crystal, case, method, remark, O 1s BE shift (initial state only) vs. mean O BE of the defect-free film [eV], "initial-state contribution to the O 1s binding energy shift, referenced to the same atom with no defect present [eV]"
underdense amorphous InGaZnO4 of density 5.53 g/cm³, "O atom (bonded to 2 In, 1 Ga and 1 Zn; 2.46 Å from the defect) at an O vacancy holding two H (charge 0; as two H on metals; the missing O was bonded to 4 In; nearest metals In at 2.1 Å, In at 2.3 Å, In at 2.3 Å, In at 2.5 Å and Zn at 3.5 Å)", DFT (r2SCAN), not checked against measurements; a learned potential made the glass; the structure isn't a minimum in HSE06; with the core hole its sign may differ, 0.28, -0.22
amorphous Ga-Zn-O with Ga:Zn = 1:2, "O atom (bonded to 2 Ga and 2 Zn; 3.13 Å from the defect) at interstitial H (charge -1; as H on metal; nearest metals Ga at 1.5 Å, Zn at 2.2 Å, Zn at 2.3 Å, Zn at 2.9 Å and Zn at 3.4 Å)", DFT (r2SCAN), "not checked against measurements; a learned potential made the glass; usually not the lowest form at this charge; without the cell's charged background, about 0.2 eV higher per unit of positive charge; with the core hole its sign may differ", 0.76, 0.12